{"formula": "GaP", "sg": "F4̄3m", "case": "In_Ga at the P core of the 90° Shockley partial dislocation, Burgers vector 1/6⟨112⟩, line along ⟨110⟩, glide plane (111), core structure: glide set, with the double-period reconstruction, one defect per 15.4 Å of line", "xc": "r²SCAN", "In nearest-neighbour distance at the dislocation core (q = -2) [Å]": 2.55, "Löwdin charge on In at the dislocation core in charge state -2 [e]": 0.32, "separation between the most favourable binding site and the centre of the dislocation core in charge state -2 [Å]": 0.6, "ΔV/V (Voronoi) of its most favorable site in the clean core (q = -2) [%]": 4.0}